Relaxed structures from a DFT study of Na on Al's site at the threading screw (c-type) dislocation in AlN (P63mc)

They can include metastable forms and reference structures, such as a clean host or a free molecule. Learned potentials proposed many of the starting structures, and made any amorphous part.

The defect in the dipole's cell (Al335N336Na), relaxed in r2SCAN:
672
Lattice="17.0646 -18.8737 2.4891 20.2065 18.8737 -2.4891 0 0 9.9566" pbc="T T T"
N 17.393 11.669 -1.366
N 26.65 11.682 -1.408
N 15.884 14.315 -1.419
N 20.468 11.696 -1.218
N 23.56 11.696 -1.235
Al 14.234 9.9 -1.056
N 18.919 14.412 -1.12
N 22.018 14.405 -1.05
Al 26.671 9.882 -0.861
Al 15.809 12.544 -0.873
Al 15.8 7.231 -0.843
Al 17.356 9.886 -0.79
N 20.456 17.109 -0.789
Al 18.897 7.194 -0.66
Al 25.108 7.196 -0.738
Al 20.454 9.89 -0.665
Al 23.561 9.89 -0.689
Al 25.125 12.577 -0.669
Al 17.34 4.51 -0.567
Al 22.002 7.193 -0.625
Al 18.903 12.584 -0.646
Al 22.014 12.584 -0.578
Al 20.443 4.5 -0.473
Al 23.555 4.496 -0.521
Al 17.332 15.241 -0.528
Al 20.461 15.273 -0.391
Al 18.888 1.813 -0.239
Al 21.992 1.808 -0.229
N 34.469 1.779 -0.201
N 4.923 4.508 -0.101
Al 1.838 0.876 0.115
Al 4.919 0.881 0.101
N 7.985 4.62 0.093
Al 14.103 -0.919 0.196
Al 36.029 0.854 0.187
N 31.475 1.776 0.168
N 9.341 2.083 0.175
Al 26.519 -0.956 0.252
Al 7.954 0.928 0.253
N 32.88 4.507 0.29
N 9.6 7.212 0.387
Al 15.761 -3.578 0.495
Al 25.063 -3.606 0.491
Al 6.466 3.599 0.484
N 11.155 9.897 0.514
N 11.067 -4.505 0.609
Al 29.594 -1.5 0.641
N 11.162 4.514 0.578
Al 11.068 1.506 0.673
N 29.765 4.471 0.739
N 12.712 7.215 0.739
Al 12.662 -3.527 0.83
Al 7.984 6.356 0.8
N 14.265 9.91 0.844
Al 26.594 -6.354 0.853
Al 28.058 -3.79 0.875
Al 9.455 3.782 0.879
N 28.203 7.177 0.906
N 31.402 -2.003 1.023
N 12.872 1.971 1.032
Al 31.38 3.489 0.976
N 26.642 9.871 1.038
N 15.843 12.596 1.022
N 7.985 -4.488 1.064
N 26.617 4.499 1.143
N 14.279 4.562 1.084
N 15.817 7.219 1.057
N 17.372 9.901 1.109
Al 11.134 -6.287 1.192
Al 29.732 -6.301 1.223
N 9.569 -1.736 1.231
N 28.199 1.798 1.239
Al 11.123 6.317 1.152
N 18.901 7.186 1.24
N 25.082 7.191 1.159
N 20.454 9.902 1.235
N 23.546 9.897 1.21
N 25.101 12.593 1.232
Al 9.576 -8.99 1.34
N 17.339 4.48 1.332
Al 29.798 6.268 1.317
N 21.992 7.188 1.276
Al 12.678 9.014 1.288
N 18.917 12.626 1.253
N 22.008 12.605 1.321
N 4.911 -4.477 1.352
N 20.434 4.477 1.428
N 23.533 4.48 1.382
Al 14.233 11.713 1.419
N 17.362 15.371 1.365
Al 31.317 -3.747 1.533
Al 9.571 -3.617 1.518
N 6.44 -1.776 1.535
Al 12.704 3.692 1.55
Al 28.229 8.974 1.485
N 20.467 15.313 1.505
Al 8.022 -6.301 1.562
N 15.759 1.753 1.573
N 25.048 1.781 1.566
Al 28.207 3.635 1.597
Al 14.236 6.355 1.558
Al 15.789 9.019 1.594
N 3.362 -1.771 1.678
N 34.362 -1.758 1.652
N 18.864 1.773 1.662
N 21.964 1.775 1.671
Al 26.658 6.303 1.656
Al 25.106 8.985 1.725
Al 26.66 11.647 1.675
Al 17.35 11.694 1.716
Al 15.751 14.406 1.674
Al 17.331 6.304 1.798
Al 18.895 8.993 1.783
Al 22 8.993 1.829
Al 23.56 11.684 1.843
Al 6.478 -3.611 1.924
Al 15.766 3.613 1.904
Al 20.44 6.296 1.904
Al 23.547 6.296 1.862
Al 20.449 11.695 1.858
N 17.284 -0.928 1.985
N 20.396 -0.922 1.971
N 23.481 -0.93 1.998
N 1.812 0.92 2.014
N 4.914 0.929 2.006
Al 25.096 3.61 1.966
Al 18.888 14.403 1.96
Al 22.012 14.378 2.026
Al 3.369 -3.603 2.081
N 14.081 -0.976 2.116
N 26.487 -0.945 2.107
N 7.957 0.942 2.118
N 35.955 0.928 2.084
Al 18.874 3.605 2.066
Al 21.983 3.603 2.084
Al 32.602 -1.205 2.224
Al 7.894 -0.885 2.228
Al 10.677 -0.709 2.207
Al 29.329 0.814 2.226
Al 26.506 0.871 2.249
Al 14.128 0.951 2.183
N 18.858 -3.612 2.254
N 21.968 -3.616 2.263
Al 4.907 -0.913 2.346
N 29.399 -0.89 2.281
Al 17.303 0.913 2.329
Al 23.503 0.906 2.346
Al 20.47 17.071 2.285
N 18.88 -14.378 2.355
N 20.421 -6.298 2.433
N 15.743 -3.618 2.39
N 25.079 -3.63 2.397
Al 1.812 -0.915 2.393
Al 35.957 -0.92 2.387
Al 20.411 0.911 2.36
N 10.983 1.007 2.438
N 6.48 3.623 2.389
N 15.76 -14.389 2.48
N 17.32 -11.692 2.538
N 20.429 -11.681 2.493
N 18.871 -8.992 2.526
N 21.977 -8.981 2.547
N 17.313 -6.301 2.495
N 23.534 -6.309 2.516
N 23.524 -11.646 2.6
N 15.768 -9.004 2.649
N 14.213 -11.678 2.729
N 25.097 -8.996 2.716
N 14.207 -6.342 2.7
N 12.634 -3.683 2.735
N 28.177 -3.689 2.731
Al 15.729 -1.766 2.725
Al 18.849 -1.781 2.658
Al 21.944 -1.786 2.669
Al 3.37 1.781 2.691
N 9.558 3.704 2.737
N 8.028 6.332 2.7
N 26.641 -6.329 2.751
Al 25.005 -1.797 2.78
N 32.768 0.688 2.836
Al 6.448 1.788 2.78
Al 17.342 -15.301 2.915
Al 20.437 -15.296 2.871
N 12.648 -8.997 2.909
Al 20.416 -4.48 2.905
N 31.312 3.6 2.89
N 11.094 -11.688 3.035
Al 17.319 -4.479 2.967
Al 23.517 -4.49 2.978
Al 28.046 -1.831 3.007
Al 34.44 1.733 2.953
Al 9.498 1.86 3.044
Al 4.917 4.487 2.975
Al 14.237 -15.333 3.112
Al 18.885 -12.598 3.052
Al 21.977 -12.585 3.084
Al 20.428 -9.887 3.111
Al 18.877 -7.185 3.072
Al 21.97 -7.178 3.088
N 11.088 -6.308 3.093
N 29.774 -6.279 3.123
N 11.162 6.29 3.052
Al 15.783 -12.602 3.17
Al 17.336 -9.9 3.16
Al 23.515 -9.867 3.214
N 9.542 -8.998 3.238
Al 15.79 -7.205 3.204
Al 14.239 -4.54 3.182
Al 26.609 -4.517 3.241
Al 7.983 4.531 3.224
N 29.747 6.275 3.22
N 12.715 8.989 3.188
Al 25.068 -7.195 3.254
Al 12.723 -1.96 3.32
Al 32.896 4.504 3.324
N 14.275 11.701 3.318
Al 12.69 -12.589 3.43
Al 14.237 -9.892 3.351
N 9.43 -3.727 3.387
N 31.379 -3.64 3.358
N 12.67 3.532 3.446
N 28.199 8.979 3.385
Al 26.636 -9.867 3.454
Al 12.682 -7.205 3.493
Al 28.189 -7.173 3.546
N 7.964 -6.334 3.463
N 28.077 3.702 3.481
N 14.251 6.283 3.452
Al 9.57 7.206 3.458
N 15.812 8.991 3.492
Al 31.33 1.914 3.597
N 26.612 6.327 3.556
N 25.085 8.994 3.625
Al 11.13 9.91 3.592
N 17.379 11.693 3.611
N 26.643 11.665 3.575
N 15.856 14.42 3.567
Al 11.13 -9.901 3.65
Al 11.103 -4.518 3.675
Al 29.768 -4.453 3.683
Al 11.078 4.511 3.676
N 17.346 6.277 3.697
N 18.909 8.982 3.682
N 22 8.988 3.73
N 23.557 11.699 3.743
N 6.438 -3.578 3.833
N 10.965 -1.366 3.804
N 15.781 3.568 3.795
Al 29.747 4.485 3.798
N 20.442 6.278 3.804
N 23.533 6.282 3.764
Al 12.666 7.209 3.828
N 20.465 11.697 3.759
Al 9.572 -7.214 3.852
N 29.597 1.318 3.934
N 25.063 3.581 3.875
Al 14.229 9.911 3.92
N 18.933 14.408 3.856
N 22.026 14.405 3.927
N 3.352 -3.573 3.98
N 18.877 3.578 3.964
N 21.972 3.577 3.984
Al 28.219 7.192 3.972
N 7.912 -0.867 4.075
N 32.876 -0.452 4.061
N 14.117 0.868 4.096
N 26.522 0.867 4.105
Al 14.196 4.499 4.138
Al 15.775 7.206 4.133
Al 26.666 9.871 4.119
Al 15.795 12.603 4.076
Al 7.975 -4.598 4.181
Al 9.293 -2.057 4.207
N 4.895 -0.877 4.244
N 17.296 0.879 4.222
N 23.492 0.877 4.245
Al 12.449 1.771 4.249
Al 26.603 4.582 4.249
Al 25.088 7.216 4.241
Al 17.341 9.895 4.182
N 20.498 17.108 4.188
Na 30.536 -1.426 4.309
N 1.817 -0.876 4.29
N 36.009 -0.838 4.274
N 20.407 0.882 4.258
Al 27.912 2.02 4.298
Al 18.882 7.195 4.315
Al 20.447 9.891 4.312
Al 23.554 9.896 4.289
Al 18.902 12.586 4.33
Al 25.126 12.579 4.308
Al 4.912 -4.506 4.431
Al 17.307 4.502 4.407
Al 21.99 7.197 4.354
Al 22.013 12.585 4.399
Al 17.365 15.287 4.398
Al 20.424 4.502 4.504
Al 23.528 4.505 4.46
N 15.794 -1.825 4.62
N 18.874 -1.812 4.556
N 21.975 -1.814 4.569
Al 34.404 -1.708 4.614
N 3.397 1.811 4.59
Al 15.698 1.809 4.592
Al 20.475 15.271 4.582
Al 6.446 -1.81 4.673
N 25.085 -1.817 4.681
N 6.53 1.81 4.68
Al 18.848 1.811 4.731
Al 25.04 1.806 4.687
N 17.322 -15.271 4.813
N 20.434 -15.264 4.771
N 20.427 -4.502 4.805
Al 3.366 -1.811 4.763
Al 21.957 1.81 4.752
N 34.487 1.869 4.843
N 17.322 -4.51 4.866
N 23.546 -4.508 4.88
N 28.206 -1.866 4.869
N 9.708 1.86 4.9
N 4.946 4.499 4.877
N 14.192 -15.318 5.011
N 18.88 -12.583 4.951
N 21.989 -12.571 4.985
N 20.433 -9.886 5.012
N 18.877 -7.199 4.972
N 21.987 -7.19 4.989
Al 20.423 -0.883 5.05
N 15.761 -12.593 5.068
N 17.327 -9.904 5.059
N 23.541 -9.874 5.113
N 15.785 -7.234 5.103
N 14.262 -4.62 5.077
N 26.668 -4.525 5.13
Al 17.335 -0.879 5.058
Al 23.522 -0.884 5.085
Al 1.848 0.884 5.089
Al 4.953 0.88 5.088
N 8.062 4.518 5.114
Al 17.332 -17.1 5.218
N 25.103 -7.203 5.151
N 12.909 -2.079 5.153
Al 14.299 -0.923 5.224
Al 26.689 -0.938 5.188
Al 8.142 0.924 5.182
Al 36.042 0.895 5.175
N 32.906 4.606 5.225
N 12.658 -12.57 5.323
N 14.212 -9.891 5.25
Al 18.88 -3.579 5.333
Al 21.981 -3.583 5.339
Al 18.886 -14.397 5.433
N 26.672 -9.878 5.353
N 12.65 -7.215 5.395
N 28.243 -7.182 5.445
N 31.511 2.076 5.412
N 9.612 7.198 5.355
Al 15.78 -14.41 5.544
Al 20.43 -6.278 5.512
Al 15.786 -3.595 5.456
Al 25.088 -3.589 5.481
Al 32.968 1.013 5.476
Al 6.489 3.582 5.478
N 11.156 9.882 5.49
Al 17.337 -11.702 5.613
Al 20.432 -11.687 5.571
N 11.096 -9.903 5.551
Al 18.884 -8.987 5.603
Al 21.977 -8.975 5.628
Al 17.337 -6.287 5.57
Al 23.533 -6.281 5.598
N 11.09 -4.512 5.573
N 29.841 -4.434 5.591
N 11.181 4.508 5.569
Al 23.518 -11.666 5.688
Al 15.798 -9.007 5.729
Al 11.185 -1.496 5.653
N 29.724 4.5 5.707
N 12.707 7.198 5.725
Al 14.24 -11.686 5.802
Al 25.082 -8.982 5.795
N 9.543 -7.21 5.752
Al 14.268 -6.351 5.795
Al 26.638 -6.29 5.824
Al 28.194 -3.52 5.78
Al 29.768 1.526 5.838
Al 9.587 3.535 5.798
Al 8.024 6.299 5.77
N 14.264 9.889 5.82
Al 12.798 -3.774 5.864
N 28.186 7.205 5.874
Al 12.682 -9.002 5.986
N 9.38 -1.966 6.019
Al 31.43 3.797 6.046
N 14.265 4.492 6.02
N 15.81 7.194 6.029
N 26.648 9.898 6.019
N 15.858 12.534 5.974
Al 11.13 -11.694 6.119
N 7.974 -4.557 6.085
N 27.972 1.96 6.124
Al 11.118 6.294 6.141
N 25.074 7.213 6.141
N 17.375 9.875 6.08
Al 11.133 -6.308 6.157
Al 29.752 -6.235 6.192
N 12.678 1.741 6.192
N 26.591 4.558 6.154
N 18.902 7.18 6.216
N 20.459 9.893 6.213
N 23.547 9.905 6.189
N 18.93 12.594 6.232
N 25.113 12.606 6.208
Al 9.579 -9 6.315
N 4.914 -4.473 6.33
N 17.338 4.481 6.31
Al 29.771 6.308 6.29
N 21.993 7.187 6.255
Al 12.677 8.998 6.266
N 22.017 12.603 6.299
N 17.415 15.292 6.309
N 20.436 4.476 6.405
N 23.529 4.478 6.36
Al 14.238 11.682 6.39
Al 9.551 -3.683 6.544
Al 31.357 -3.501 6.479
N 34.504 -1.725 6.514
N 31.536 -1.587 6.464
N 15.806 1.78 6.496
Al 12.68 3.624 6.478
Al 14.23 6.309 6.51
Al 28.229 8.996 6.464
N 20.489 15.297 6.481
Al 8.018 -6.345 6.565
N 6.493 -1.748 6.569
N 18.881 1.775 6.633
N 25.074 1.753 6.586
Al 28.155 3.692 6.643
Al 15.787 8.997 6.566
N 3.389 -1.769 6.663
N 21.978 1.772 6.654
Al 26.647 6.345 6.654
Al 25.109 9.005 6.707
Al 17.365 11.654 6.691
Al 26.682 11.685 6.653
Al 15.861 14.273 6.653
Al 17.332 6.301 6.776
Al 23.549 6.297 6.841
Al 18.9 8.982 6.76
Al 22.006 8.991 6.808
Al 20.464 11.681 6.837
Al 23.572 11.69 6.821
Al 6.487 -3.606 6.902
Al 15.772 3.616 6.881
Al 25.093 3.604 6.944
Al 20.442 6.293 6.882
Al 18.925 14.361 6.93
N 17.331 -0.927 6.963
N 20.428 -0.922 6.95
N 23.537 -0.929 6.98
N 1.851 0.924 6.989
N 4.963 0.93 6.983
Al 18.879 3.606 7.041
Al 22.034 14.374 7.005
N 17.355 -17.052 7.116
Al 3.378 -3.602 7.062
N 26.726 -0.977 7.113
N 14.292 -0.937 7.089
N 36.04 0.929 7.069
N 8.166 0.977 7.102
Al 21.986 3.601 7.065
N 18.875 -3.612 7.233
N 21.984 -3.616 7.239
Al 8.127 -0.946 7.175
Al 11.572 0.723 7.177
Al 14.355 0.892 7.194
Al 26.673 0.918 7.205
N 18.894 -14.374 7.334
Al 4.951 -0.91 7.328
Al 33.057 -0.902 7.291
Al 30.339 -0.59 7.344
Al 17.341 0.915 7.303
Al 20.429 0.911 7.338
Al 23.531 0.906 7.333
Al 20.506 17.05 7.269
N 15.786 -14.352 7.444
N 20.43 -6.3 7.411
N 15.767 -3.62 7.362
N 25.1 -3.628 7.377
N 11.27 -0.994 7.414
Al 1.846 -0.912 7.369
Al 36.033 -0.916 7.375
N 32.974 0.982 7.366
N 6.502 3.618 7.373
N 17.333 -11.681 7.514
N 20.441 -11.683 7.471
N 18.88 -8.991 7.504
N 21.987 -8.989 7.527
N 17.323 -6.302 7.471
N 23.542 -6.306 7.497
N 23.549 -11.677 7.583
N 15.777 -8.993 7.628
Al 18.879 -1.781 7.64
Al 21.977 -1.786 7.644
N 14.229 -11.648 7.702
N 25.101 -9.005 7.691
N 14.223 -6.327 7.695
N 26.652 -6.345 7.713
N 12.693 -3.696 7.722
N 28.218 -3.695 7.689
Al 15.802 -1.783 7.747
Al 25.092 -1.783 7.719
N 29.868 1.109 7.662
Al 3.404 1.782 7.665
Al 6.522 1.77 7.714
N 9.614 3.685 7.704
N 8.04 6.339 7.662
Al 20.451 -15.295 7.848
Al 17.351 -15.286 7.89
N 12.649 -8.986 7.886
Al 17.334 -4.483 7.941
Al 20.429 -4.481 7.883
Al 34.553 1.831 7.85
N 31.34 3.745 7.914
Al 18.894 -12.593 8.029
N 11.091 -11.67 8.023
Al 23.529 -4.484 7.959
Al 12.751 -1.849 8.019
Al 4.931 4.48 7.956
N 11.165 6.307 8.043
Al 14.262 -15.234 8.087
Al 15.799 -12.575 8.146
Al 21.989 -12.594 8.065
Al 17.344 -9.891 8.139
Al 20.435 -9.889 8.09
Al 18.885 -7.185 8.05
Al 21.978 -7.182 8.066
N 11.092 -6.281 8.058
N 29.781 -6.311 8.091
Al 23.527 -9.886 8.19
N 9.542 -8.975 8.216
Al 15.801 -7.198 8.191
Al 25.074 -7.203 8.224
Al 14.269 -4.522 8.208
Al 26.62 -4.538 8.172
Al 31.388 1.933 8.23
Al 8.012 4.542 8.153
N 29.739 6.297 8.19
N 12.716 8.992 8.166
Al 14.245 -9.869 8.331
Al 28.122 -1.965 8.255
Al 9.527 1.966 8.298
N 12.822 3.729 8.348
N 14.274 11.681 8.295
Al 12.715 -12.522 8.413
Al 26.637 -9.883 8.428
N 31.449 -3.76 8.362
N 9.584 -3.522 8.441
Al 32.944 4.548 8.364
N 14.291 6.335 8.412
Al 9.57 7.205 8.441
N 28.197 8.982 8.365
Al 12.685 -7.192 8.466
Al 28.189 -7.192 8.518
N 8.004 -6.274 8.46
N 28.205 3.57 8.535
N 26.642 6.288 8.549
N 15.825 9.001 8.467
Al 11.128 -9.88 8.632
Al 29.766 -4.52 8.635
Al 11.149 4.523 8.635
N 25.096 8.986 8.605
Al 11.123 9.89 8.572
Al 11.176 -4.499 8.672
N 17.361 6.283 8.679
N 23.545 6.275 8.74
N 18.92 8.977 8.661
N 22.006 8.985 8.709
Al 9.588 -7.191 8.843
N 6.471 -3.562 8.793
N 29.868 -1.399 8.793
N 11.284 1.374 8.777
N 15.814 3.58 8.791
N 25.09 3.569 8.838
Al 29.801 4.527 8.809
N 20.454 6.275 8.782
Al 12.683 7.218 8.795
N 18.9 3.577 8.941
N 3.374 -3.573 8.961
N 14.335 0.871 9.042
N 21.992 3.575 8.963
Al 28.226 7.196 8.965
Al 8.059 -4.487 9.138
N 33.024 -0.987 9.122
N 8.137 -0.864 9.09
N 26.696 0.863 9.115
Al 14.278 4.603 9.136
Al 31.547 -2.103 9.164
Al 9.811 -1.761 9.246
N 4.954 -0.877 9.221
N 17.354 0.879 9.202
N 20.437 0.881 9.237
N 23.542 0.877 9.226
Al 12.957 2.064 9.176
Al 26.663 4.503 9.217
N 1.841 -0.883 9.268
N 36.02 -0.899 9.281
Al 28.317 1.783 9.257
Al 4.944 -4.494 9.406
N 18.844 -1.81 9.539
N 21.947 -1.816 9.541
Al 6.556 -1.803 9.588
N 15.712 -1.808 9.648
N 25.013 -1.838 9.607
N 3.373 1.81 9.564
N 6.454 1.826 9.61
Al 15.806 1.814 9.633
Al 25.131 1.803 9.623
N 20.45 -15.263 9.748
Al 34.496 -1.884 9.71
Al 3.405 -1.811 9.733
N 17.339 -15.259 9.793
N 17.296 -4.5 9.844
N 20.412 -4.501 9.783
N 18.885 -12.576 9.93
N 23.52 -4.516 9.858
N 12.528 -1.856 9.878
Al 32.944 0.735 9.851
N 14.238 -15.221 9.985
N 15.777 -12.563 10.048
N 21.993 -12.577 9.964
N 17.323 -9.886 10.039
N 20.43 -9.885 9.99
N 18.866 -7.192 9.951
N 21.975 -7.194 9.965
Al 17.295 -0.877 10.047
Al 20.403 -0.884 10.028
N 23.533 -9.884 10.087
N 15.761 -7.198 10.087
N 25.074 -7.237 10.123
N 26.58 -4.637 10.068
N 14.181 -4.516 10.099
N 27.883 -2.118 10.078
Al 23.488 -0.889 10.052
Al 17.384 -17.088 10.201
N 14.211 -9.872 10.229
N 12.674 -12.54 10.312
N 26.664 -9.887 10.33
Al 18.863 -3.577 10.311
Al 21.964 -3.583 10.319
Al 18.901 -14.39 10.411
N 12.636 -7.199 10.363
N 28.218 -7.213 10.423
Al 15.813 -14.37 10.536
Al 20.436 -11.686 10.549
N 11.094 -9.887 10.529
Al 20.422 -6.276 10.49
N 29.763 -4.53 10.531
Al 17.346 -11.684 10.595
Al 18.883 -8.98 10.583
Al 21.974 -8.977 10.604
Al 17.326 -6.276 10.553
Al 23.52 -6.29 10.572
Al 23.522 -11.672 10.658
Al 15.791 -8.982 10.709
N 9.544 -7.197 10.739
Al 14.253 -11.663 10.79
Al 25.069 -9.002 10.772
Al 14.227 -6.293 10.766
Al 12.681 -8.984 10.965
Al 11.132 -11.677 11.094
N 17.342 -17.07 12.1
